{"formula": "2H-MoS2", "case": "Nb_{Mo}-N_{S} complex, 2H polytype, at the measured lattice, charge 0, atom: Nb with 1 N at 2.02 Å and 5 S at 2.46 to 2.49 Å, part of the defect", "xc": "r2SCAN ΔSCF", "remark": "such values missed their lab check, which had only other elements", "Nb 3d core-level shift with respect to Nb_Mo in the -1 charge state [eV]": 0.43, "initial-state contribution to the Nb 3d core-level shift relative to substitutional Nb on the Mo site in charge state -1 [eV]": 0.46, "final-state contribution to the Nb 3d core-level shift relative to Nb on the Mo site in charge state -1 [eV]": -0.03}